DFT results

DFT (PBEsol) gives Cd3Hg3SeTe5 [Pmm2] a lowest zone-centre optic mode frequency (negative when imaginary) of 18.61 1/cm, an average lattice thermal conductivity at room temperature of 1.200 W m⁻¹ K⁻¹ and an average κL at room temperature (isotopically pure) of 1.204 W m⁻¹ K⁻¹.
PET-OMat-S (machine-learned potential) predicts that Ta2AuZn [P4/mmm] has a lowest zone-centre optic mode frequency (negative when imaginary) of 80.48 1/cm.
SevenNet-0 (machine-learned potential) gives LuTaP2 [P6_3/mmc] a lowest zone-centre optic mode frequency (negative when imaginary) of 41.87 1/cm.
HSE06 hybrid DFT gives RbBeP [P-6m2] a lowest zone-centre optic mode frequency (negative when imaginary) of 104.5 1/cm.
DFT-LDA gives hexagonal-diamond Ge [P6_3/mmc] a lowest zone-centre optic mode frequency (negative when imaginary) of 51.79 1/cm.
HSE06 hybrid DFT gives VGaRu2 [P4/mmm] a lowest zone-centre optic mode frequency (negative when imaginary) of 133.7 1/cm.
PET-MAD-S 1.6 (machine-learned potential) gives Ga6AlBi7 [R3m] (remark: metallic, and in good metals electrons carry most of the heat; the lattice part leaves out scattering by electrons, so may be too high) a lowest zone-centre optic mode frequency (negative when imaginary) of 19.11 1/cm, an average lattice thermal conductivity at room temperature of 16.32 W m⁻¹ K⁻¹, an in-plane (⊥ c) lattice thermal conductivity at room temperature of 17.16 W m⁻¹ K⁻¹, a c-axis κ_lat at room temperature of 14.63 W m⁻¹ K⁻¹ and an average κL at room temperature (isotopically pure) of 16.39 W m⁻¹ K⁻¹.
DFT (PBEsol) predicts that HfNb3N4 [Pmmm] has a lowest zone-centre optic mode frequency (negative when imaginary) of -198.1 1/cm.
r2SCAN meta-GGA predicts that Ga4AlN4As [I-4m2] (at 20 GPa) has a lowest zone-centre optic mode frequency (negative when imaginary) of 66.18 1/cm.
DFT (PBEsol) gives Mg4TaNbN6 [Cm] (+2.4% biaxial strain in the (100) plane) a lowest zone-centre optic mode frequency (negative when imaginary) of 149.1 1/cm, an orientationally averaged electronic relative permittivity εr,∞ of 5.532 and a long-wavelength refractive index n∞ averaged over polarisation directions of 2.352.
r2SCAN meta-GGA gives Cs4KCuO2Te [P4/mmm] a lowest zone-centre optic mode frequency (negative when imaginary) of 21.76 1/cm.
r2SCAN meta-GGA predicts that NiCuBi2 [P-3m1] has a lowest zone-centre optic mode frequency (negative when imaginary) of 75.42 1/cm.
SevenNet-l3i5 (machine-learned potential) gives LuTeCl [P4/nmm] (at the lattice parameters of CeTeCl) a lowest zone-centre optic mode frequency (negative when imaginary) of -53.65 1/cm.
r2SCAN meta-GGA predicts that NiAlGa [Amm2] has a lowest zone-centre optic mode frequency (negative when imaginary) of 92.28 1/cm.
DFT (PBEsol) predicts that AgInSe2 [R-3m] (+1.5% biaxial strain in the (11-20) plane, other dimensions held) has a lowest zone-centre optic mode frequency (negative when imaginary) of 31.96 1/cm.
HSE06 hybrid DFT gives ZrCr2Mn [F-43m] a lowest zone-centre optic mode frequency (negative when imaginary) of 227.4 1/cm.